Computed values

- amorphous HfO2 with 6.7 OH/nm², reaction HfCl4 → HfCl3* + Cl* at a full inhibitor layer of pinacolborane (bound by HBpin + H* → BC6H12O2* + H2; 3.3 per nm²), less one molecule per cell,, in-plane cell area 1.19 nm²: r2SCAN+rVV10 (remark: one patch of a glass that a learned potential made) Bader charge of the reacting O atom at the transition state -1.37 e, Bader charge of the reacting Cl atom at the transition state -0.73 e
- amorphous SiO2 with 4.1 OH/nm², reaction O-H* + Ru(EtCp)2 → O-Ru(EtCp)* + EtCpH (Ru(EtCp)2 = bis(ethylcyclopentadienyl)ruthenium) at a full inhibitor layer of (dimethylamino)dimethyl(3,3,3-trifluoropropyl)silane (bound by SiMe2(C2H4CF3)(NMe2) + H* → SiC5H10F3* + C2H7N; 2.1 per nm²), in-plane cell area 1.45 nm²: r2SCAN+rVV10 (remark: an unconfirmed saddle; one patch of a glass that a learned potential made; the slab has a lower form) Bader charge of the reacting O atom at the transition state -1.43 e, Bader charge of the reacting H atom at the transition state 0.45 e, Bader charge of the reacting Ru atom at the transition state 0.79 e, Bader charge of the reacting C atom at the transition state -0.19 e